Be1 P4 Si2 Zn1 (space group I-4, #82) / mBJ (remark: doubtful) / me* 0.42 m₀
Ag1 Al1 Cd2 S4 (space group I-42m, #121) / r2SCAN / me* 0.20 m₀
Ba2La2O5 (space group C2/m) / r2SCAN / me* 0.82 m₀
Sr2SnS3 (space group C2/c) / r2SCAN (remark: doubtful) / me* 0.40 m₀
Cs2 F4 K1 Rb1 (space group P2/m, #10) / WC / me* 0.45 m₀
Na2 O2 Zn1 (space group Ibam, #72) / r2SCAN / me* 0.33 m₀
Ba2 O6 Pb1 Ti1 (space group Amm2, #38) / AM05 / me* 0.53 m₀
At2 Cs2 K2 O1 (space group I4/mmm, #139) / LDA / me* 0.27 m₀
Cd1 Ge1 O5 Si1 (space group C2/c, #15) / r2SCAN / me* 0.32 m₀
NaBeAs (space group P-6m2) / SCAN (remark: doubtful) / me* 0.39 m₀
Al4 As2 Ga1 P3 (space group R3m, #160) / PBEsol / me* 0.33 m₀
Cu4 In1 O8 Y3 (space group R-3m, #166) / PBEsol / me* 0.78 m₀